Calculated properties

| formula | symmetry | case | method | remark | result |
|---|---|---|---|---|---|
| dissociative electron attachment to gas-phase MoH(CO)₂ producing MoH(CO)⁻ and CO | - | - | ωB97M-V//ωB97X-D3(BJ) | not checked against measurements; a ground state's spin is unsure | thermochemical threshold energy at 0 K 0.60 eV |
| H-covered Si(001)-2×1, with one P atom in the nearest like top site that isn't bonded to the site | - | reaction H* + H* → H2(g) (recombinative desorption) at neighbouring atoms of two dimers in one row (Si-H and Si-H), no H on P, 2.36 nm² cell | transition-state theory on rev-vdW-DF2//r2SCAN+rVV10 | r2SCAN+rVV10 missed its lab check on barriers | log10 of the rate constant of crossing the barrier in s⁻¹ (400 °C) -1.3; log10 of the rate constant of crossing the barrier in s⁻¹ (600 °C) 2.2; log10 of the rate constant of crossing the barrier in s⁻¹ (800 °C) 4.4; log10 of the rate constant of crossing the barrier in s⁻¹ (1000 °C) 6.0 |
| pristine (111) facet of Cu | - | ordered monolayer of the phosphonic acid C6H6F9O3P (R-PO(OH)2 → RPO3H* + ½ H2, R = 1H,1H,2H,2H-perfluorohexyl), 3.64 molecules/nm², 2 per cell | rev-vdW-DF2 | this kind of calculation missed its lab check | monolayer thickness (from the uncoated surface's top atom to the molecules', not counting H) 11.0 Å |
| a-SiO₂ (4.1 OH/nm²) | - | tricarbonyl(trimethylenemethane)ruthenium adsorbed on a full inhibitor layer of benzotriazole (bound by benzotriazole + OH* → C6H4N3* + H2O; 2.1 per nm²), less one molecule per cell,, 1.45 nm² of surface per supercell | transition-state theory on r2SCAN+rVV10 | not checked against measurements; one patch of a glass that a learned potential made; the reference layer relaxed to a lower form; the slab has a lower form; with estimated vibrations | Arrhenius activation energy of molecular desorption (250 °C) 0.62 eV; log10 of the prefactor of molecular desorption in s⁻¹ (250 °C) 17.6; log10 of the rate constant of molecular desorption in s⁻¹ (150 °C) 10.1; log10 of the rate constant of molecular desorption in s⁻¹ (250 °C) 11.6; log10 of the rate constant of molecular desorption in s⁻¹ (350 °C) 12.5 |
| tetragonal P42/nmc ZrO₂ with Ge substituting 6.25% of the cations | - | in-plane cell vectors of the polar phase's (001) plane scaled by 0% biaxial strain, own orientation of lowest energy, one special quasi-random Zr₃₀Ge₂O₆₄ cell | DFT-PBEsol | the same calculation in r2SCAN+rVV10 missed its lab check | energy relative to the polar Pca21 film -6.1 meV per formula unit |
| β-Si₃N₄(0001) slab capped with 6.0 NH₂/nm² and 6.0 NH/nm² | - | etch step (*N)2(*NH)Si(CH3) + H2O(g) → (*N)2Si(CH3)(OH)···*NH2 (H2O adding across the Si-N back bond (to *NH)), simulation box with 1.50 nm² in-plane area | r2SCAN+rVV10 | - | highest occupied level of the slab (before the step, relative to vacuum) -4.31 eV; lowest unoccupied level of the slab (before the step, relative to vacuum) -0.57 eV; change in the cell's outward dipole (at the transition state, from the surface before the step) -0.14 e Å |
| the gas-phase dissociation GaCl2(dmae)⁺ → GaCl2 + dmae⁺ (rearranged) | - | dmae: 2-dimethylaminoethoxo | ωB97M-V//ωB97X-D3(BJ) | not checked against measurements | dissociation energy at 0 K 0.56 eV |
| NiAl | Pm-3m | Pt on Ni's site at the antiphase boundary on (112), with a shift of 1/2[11-1] | DFT-r2SCAN | - | Bader charge of Pt (on the site nearest the fault plane) -2.87 e; distance from Pt to its nearest atom (on the site nearest the fault plane) 2.542 Å; Bader charge of Pt (far from the fault) -3.09 e; distance from Pt to its nearest atom (far from the fault) 2.546 Å; relaxation volume (far from the fault) 5.8 Å³ |
| amorphous In-Ga-Zn-O (In:Ga:Zn = 2:1:2) | - | O atom (bonded to 1 In, 1 Ga and 1 Zn; 2.67 Å from the defect) at interstitial H (charge -1; as a hydroxyl; nearest metals Ga at 2.3 Å, In at 2.4 Å, In at 2.6 Å, Zn at 2.7 Å and In at 2.9 Å) | LAK on r2SCAN geometries | such values missed their lab check; a learned potential made the glass; metals trap two of the electrons, and in HSE06 such forms are almost never as stable as charge +1 | quadrupole coupling C_Q of ¹⁷O 4.43 MHz |
| Pd₃B | Pnma, no. 62 | DFT-r2SCAN optimised structure, c_0 < a_0 < b_0 | r2SCAN + spin-orbit coupling + Boltzmann transport with a constant relaxation time | the same calculation in r2SCAN missed its lab check on Hall coefficients for a constant mean free path | ordinary weak-field Hall coefficient at 295 K (negative if electron-like) (field along a) 0.645 ×10⁻¹⁰ m³/C; ordinary weak-field Hall coefficient at 295 K (negative if electron-like) (field along b) 0.559 ×10⁻¹⁰ m³/C; ordinary weak-field Hall coefficient at 295 K (negative if electron-like) (field along c) -4.72 ×10⁻¹⁰ m³/C; ordinary weak-field Hall coefficient at 295 K (negative if electron-like) (averaged over directions) -1.17 ×10⁻¹⁰ m³/C |
| amorphous Al2O3 with 7.2 OH per nm² | - | reaction [C6H13S]* + MoCl5 → Cl* + [C6H13S]MoCl4 at a full inhibitor layer of hexanethiol (bound by HexSH + OH* → C6H13S* + H2O; 4.5 per nm²), less one molecule per cell,, 1.11 nm² cell, gas at 10 Pa | transition-state theory on r2SCAN+rVV10 | not checked against measurements; a higher saddle may lie on the way; from a constrained structure, not a true saddle; in the adsorbed product the ligand only bridges to the surface; one patch of a glass that a learned potential made; the products lie above the transition state; the slab has a lower form; the top may be a constrained point on the way into the layer; with estimated vibrations | log10 of the reverse rate constant in s⁻¹ (400 °C) 5.2 |
| model Ru native oxide: disordered RuO₂ overlayer on Ru(0001), 3.8 OH per nm² | - | reaction Ru(tmm)(CO)3 → Ru(tmm)(CO)2* + CO (Ru(tmm)(CO)3 = tricarbonyl(trimethylenemethane)ruthenium) at a full inhibitor layer of bis(dimethylamino)dimethylsilane (bound by SiMe2(NMe2)2 + H* → SiC4H12N* + C2H7N; 1.9 per nm²), less one molecule per cell,, 1.57 nm² of surface per supercell | r2SCAN+rVV10 | not checked against measurements; one patch of a glass that a learned potential made | reaction energy (from the separated reactants to the adsorbed products) -0.06 eV; reaction energy (from the separated reactants to the separated products) 0.26 eV |
| Hf–O scission reaction between H₃PO₄ and a water-solvated hafnium silicate cluster (HfF₃-OSi(OH)₃) | - | plus 3 explicit H2O, etchant conc. 1 M, route beginning with attachment of the incoming group to the metal | PBE0-D3(BJ)/SMD//B3LYP-D4 | this method missed its lab check; rough, as its top isn't a saddle; the metal has fewer neighbors than in many solids, so may react far more easily than its film; the metal may hold too few waters; ωB97M-V's barriers on metals are below measured ones; forms with a further bridge, which can be much lower, were left out | Gibbs energy barrier at 25 °C (largest rise from the reactants or any minimum reached first) 56.2 kJ/mol; log10 of the Eyring rate per bond in s⁻¹ (25 °C, 1 mol/L of etchant) 2.9 |
| Ir | Fm3̄m, no. 225 | (701) surface, non-reconstructed, misoriented from the (100) plane | LDA on rescaled PBEsol geometries | not checked against measurements | surface energy 3.59 J/m2 |
| layered hexagonal phase of AlN containing zinc at 12.5% and hafnium at 12.5% of the cation sites, constrained to stay flat | - | cell and ions relaxed to zero stress, single Al₃₆Zn₆Hf₆N₄₈ SQS cell | DFT (LDA) | not checked against measurements | energy relative to the wurtzite phase 132.1 meV per formula unit |
| the gas-phase dissociative electron attachment e⁻ + BiOF → BiF⁻ + O | - | - | CCSD(T)//ωB97X-D3(BJ) | not checked against measurements | thermochemical threshold energy at 0 K 2.32 eV |
| the reaction Al(hfac)I2* → AlI2* + hfac* on Al-terminated θ-CuAl2(001) | - | hfac: hexafluoroacetylacetonate | harmonic transition-state theory on optB88-vdW//rev-vdW-DF2 | the same calculation in rev-vdW-DF2 missed its lab check on barriers; the surface itself rearranges | log10 of the backward rate constant in s⁻¹ (300 °C, per site at unit coverages) 4.6 |
| MoS₂ (2H, freestanding monolayer, 2% biaxial compression) with N in place of one S atom | - | - | r2SCAN+rVV10 | such values missed their lab check | transition level above valence band (+1/0) -0.25 eV; transition level below conduction band (+1/0) 2.28 eV; transition level relative to the vacuum level (+1/0) -6.36 eV; transition level above valence band (0/-1) 0.86 eV; transition level below conduction band (0/-1) 1.17 eV; transition level relative to the vacuum level (0/-1) -5.24 eV |
| baddeleyite-type HfO₂ | - | interstitial W atom (Wᵢ), charge -3, spin 1/2, about C1 symmetry, nucleus: Hf with 7 O at 2.06 to 2.35 Å and 1 W at 2.73 Å, 2.73 Å from the atom with the most spin | r2SCAN on HSE06 geometries | this charge is never the stable one | net spin on the atom (in its Voronoi cell) 0.034 electrons |
| pristine ruthenium (0001) surface | - | one impact of a neutral 25 eV H atom, normally incident on a substrate at 0 K, aimed 0.1 Å off the outermost ruthenium atom, along a line 0.10 Å from top-layer ruthenium and 1.48 Å from ruthenium 2.0 Å beneath the top, depths from the outermost substrate atom, negative on the vacuum side | r2SCAN molecular dynamics | the pseudopotentials make the closest collision's repulsion too high; one trajectory, not a mean; leaves out the loss to the electrons, which may be larger | kinetic energy of the slab (at 0.1 fs) 0.00 eV; kinetic energy of the slab (at 1 fs) 0.00 eV; kinetic energy of the slab (at 1.9 fs) 0.00 eV; kinetic energy of the slab (at 2.8 fs) 0.01 eV; kinetic energy of the slab (at 3.3 fs) 0.22 eV; kinetic energy of the slab (at 4.4 fs) 0.95 eV |
| gas-phase dissociation NiCl2(NCMe)⁻ (in loosely held pieces) → NiCl(NCMe)⁻ + Cl | - | NCMe: acetonitrile | ωB97M-V//ωB97X-D3(BJ) | not checked against measurements; spin-contaminated | dissociation energy at 0 K 4.87 eV |
| an isolated pair of neutral Pt and Au atoms | - | lowest electronic state found, relative to the separate atoms | scalar-relativistic CCSD(T) | not checked against measurements | interaction energy (0.45 Å apart) 8067.7 eV; interaction energy (1 Å apart) 346.1 eV; interaction energy (1.1 Å apart) 218.5 eV |
| isolated neutral Cs–Cs atom pair | - | lowest electronic state obtained, classical binary collision, repulsive part of the potential only, energy in the centre-of-mass frame | scalar-relativistic ωB97M-V | not checked against measurements | momentum-transfer cross section (at 100 eV) 7.25 Å²; momentum-transfer cross section (at 300 eV) 4.24 Å²; momentum-transfer cross section (at 1000 eV) 2.23 Å²; momentum-transfer cross section (at 3000 eV) 1.16 Å² |
| gaseous OsF3⁺ | - | triplet, cation of: osmium trifluoride | ωB97X-D3(BJ) | - | Hirshfeld charge on the Os atom 1.01 e; Hirshfeld charge on each F atom 0.00 e; Hirshfeld spin population on the Os atom 1.64; Hirshfeld spin population on each F atom 0.12 |
| As_2O≡Ga• centre near the interface of Al₂O₃ on cation-terminated In₀.₅Ga₀.₅As(001) | - | 0.5 Å into the In0.5Ga0.5As from interface 2, the lower cation-terminated (001) face of In0.5Ga0.5As against Al2O3, total charge 0, reaction: Ga-H + H′2 → Ga-H′ + HH′ | HSE06 + transition-state theory with a kT/h prefactor | one path at one site in one model; the reactants have a lower arrangement; not checked against measurements | log10 of the zero-point-corrected forward rate per second (at 125 °C) 9.8; log10 of the zero-point-corrected forward rate per second (at 400 °C) 11.3 |
| gas-phase dissociation GaCl2(NEtMe)⁻ → GaCl2 + NEtMe⁻ | - | - | ωB97M-V//ωB97X-D3(BJ) | not checked against measurements | dissociation energy at 0 K 3.73 eV |
| bare W(110) | - | reaction C2H3O2* → C2H3O* + O* at a full inhibitor layer of acetic acid (bound by AcOH → C2H3O2* + ½ H2; 7.4 per nm²), 1.48 nm² cell | rev-vdW-DF2//r2SCAN+rVV10 | r2SCAN+rVV10 missed its lab check on layers' densities and losses | activation barrier 2.13 eV |
| otherwise adsorbate-free GaN(101̄0) surface | - | reaction Ga(CH3)2* → GaCH3* + CH3* (decomposition of an adsorbed fragment; the group's CH3 moves to a surface Ga atom that is three or more bonds from its site, and its Ga atom bonds to a surface N atom that is two bonds from its site) at two bonded surface atoms (Ga-H and N-Ga(CH3)2), slab model with a 1.32 nm² lateral cell | HSE06-D3(BJ)//r2SCAN+rVV10 | r2SCAN+rVV10 missed its lab check on barriers | activation barrier 0.19 eV; reverse barrier 0.36 eV |
| zinc-blende AlP | F-43m | interstitial H, charge +1, no free-carrier scattering, 1e20 defects/cm³ | PBEsol (partly with r2SCAN force constants) + T-matrix and Boltzmann transport | the same calculation in r2SCAN missed its lab check on dopants that give free carriers; the defect's scattering is probably a little low; rough, as an atom is too loosely held to be harmonic; rough, as it relaxed to another structure than r2SCAN's; that move may be an artifact of one k-point | mean phonon-defect scattering rate from the force-constant change alone (1 THz) 1.4 ns⁻¹; mean phonon-defect scattering rate from the force-constant change alone (1.5 THz) 17 ns⁻¹; mean phonon-defect scattering rate from the force-constant change alone (2 THz) 170 ns⁻¹; mean phonon-defect scattering rate from the force-constant change alone (3 THz) 75 ns⁻¹; mean phonon-defect scattering rate from the force-constant change alone (4 THz) 62 ns⁻¹; mean phonon-defect scattering rate from the force-constant change alone (6 THz) 64 ns⁻¹ |
| the Σ33 (554)[1-10] symmetric tilt grain boundary in bcc Ta | - | - | PBEsol + Landauer transport | the same calculation in r2SCAN missed its lab check | specific resistance 0.612 fΩ m²; mean electron reflection probability 52.0 %; Landauer conductance per area 0.8499 ×10¹⁵ S/m² |
| amorphous In-Ga-Zn-O (In:Ga:Zn = 4:2:3) | - | O atom (bonded to 3 In; 2.62 Å from the defect) at an O vacancy holding one H (charge +1; as H on metal; the missing O was bonded to 2 In and 2 Ga; nearest metals Ga at 1.8 Å, Ga at 2.1 Å, In at 2.5 Å, In at 2.5 Å and Zn at 3.2 Å) | DFT-r2SCAN | not checked against measurements; a learned potential made the glass; without the cell's charged background, about 0.2 eV higher per unit of positive charge; with the core hole its sign may differ | initial-state O 1s binding-energy shift (relative to its element's mean in the defect-free film) 0.00 eV; initial-state O 1s binding-energy shift (relative to the same atom without the defect) 0.08 eV |
| gas-phase reaction Ge(iBu)Cl3 → GeCl3 + iBu | - | - | r2SCAN-D4//PBE0-D3(BJ) | - | bond dissociation enthalpy at 298 K 290.9 kJ/mol |